Computed values

Calculations on Ba2ScBiN6 (space group P4/mmm) with r²SCAN yield a unit-cell parameter a of 4.340 Å, a unit cell dimension c of 8.570 Å, a density of 6.302 g/cm3, an average nearest-neighbor distance ⟨dNN⟩ of 2.325 Å, a d_min(Sc–first shell) of 2.126 Å and a longest center-to-vertex distance in the Sc coordination polyhedron of 2.170 Å.
Calculations on Ca2AgSbS4 (space group Imma) (Imma ordered phase, 46% dissimilar pairs) with WC (remark: doubtful: it includes the strain energy of another functional's geometry) yield a ΔEf of -1.25 eV per atom.
Calculations on C14H4S12 (space group P21) ([100] axis strained uniaxially by -1.6%) with HSE06+D3 yield a computed bandgap energy of 2.19 eV.
Calculations on Rb2CdGe (space group Cmcm) with GGA-PBEsol yield a ΔEf of -0.11 eV per atom.